DFT results

Task: estimate the r2SCAN meta-GGA result for WTa₂Si₂N₆ in Cmcm.
Answer: theoretical density 10.73 g/cm^3 and cohesive energy per atom 6.50 eV atom⁻¹

Task: estimate the r2SCAN meta-GGA result for Ir₂Y₅O₁₂ in C2/m.
Answer: theoretical density 6.74 g/cm^3, E_hull (compound itself excluded from the hull) 9 meV atom⁻¹ and cohesive energy per atom 6.50 eV atom⁻¹

Q: What does r2SCAN meta-GGA give for TaNb2Ge6 in C222?
A: The theoretical density is 9.19 g/cm^3, the E_hull (compound itself excluded from the hull) is 8 meV atom⁻¹, the cohesive energy per atom is 5.18 eV atom⁻¹ and the DOS at EF is 0.45 per eV per atom.

Q: What does r2SCAN+rVV10 give for rhombohedral bismuth triselenide?
A: The theoretical density is 7.48 g/cm^3, the E_hull (compound itself excluded from the hull) is -72 meV atom⁻¹ and the cohesive energy per atom is 3.08 eV atom⁻¹.
In experiments on it, the density is 7.51 g/cm³ (298 K) and the cohesive energy is 2.62 eV per atom (heats of formation).

Q: What does r2SCAN meta-GGA give for rhombohedral C3S in R3m?
A: The theoretical density is 3.09 g/cm^3, the E_hull (compound itself excluded from the hull) is 52 meV atom⁻¹ and the cohesive energy per atom is 6.04 eV atom⁻¹.
Experimentally, it has a density of 3.139 g/cm³ (hatrurite, 298 K).

Q: What does r2SCAN meta-GGA give for α-SnO in P4/nmm?
A: The theoretical density is 6.25 g/cm^3, the E_hull (compound itself excluded from the hull) is 41 meV atom⁻¹ and the cohesive energy per atom is 4.41 eV atom⁻¹.
In experiments on it, the density is 6.446 g/cm³ (tetragonal) and the cohesive energy is 837.1 kJ/mol (standard enthalpy of atomisation at 298 K).

Q: What does r2SCAN+rVV10 give for PrC₁₂Br₂ in Cmme?
A: The theoretical density is 3.46 g/cm^3, the E_hull (compound itself excluded from the hull) is 51 meV atom⁻¹ and the DOS at EF is 0.15 per eV per atom.

Q: What does r2SCAN meta-GGA give for Hf3CoPt2SnSb2 in Imm2?
A: The theoretical density is 12.16 g/cm^3, the E_hull (compound itself excluded from the hull) is 82 meV atom⁻¹, the cohesive energy per atom is 5.66 eV atom⁻¹ and the DOS at EF is 0.39 per eV per atom.

Q: What does r2SCAN+rVV10 give for In₃Se₄S in P1?
A: The theoretical density is 5.55 g/cm^3 and the cohesive energy per atom is 3.29 eV atom⁻¹.

Q: What does r2SCAN+U give for V₃NiMg₄P₁₆O₄₈ in P-1?
A: The theoretical density is 3.03 g/cm^3 and the E_hull (compound itself excluded from the hull) is 7 meV atom⁻¹.

Task: estimate the r2SCAN+rVV10 result for Al₂SbAs in Pmm2.
Answer: theoretical density 4.03 g/cm^3, E_hull (compound itself excluded from the hull) 30 meV atom⁻¹ and cohesive energy per atom 3.73 eV atom⁻¹

Task: estimate the r2SCAN+rVV10 result for Al₆ON₅Cl in Cc.
Answer: theoretical density 3.00 g/cm^3, E_hull (compound itself excluded from the hull) 149 meV atom⁻¹ and cohesive energy per atom 5.66 eV atom⁻¹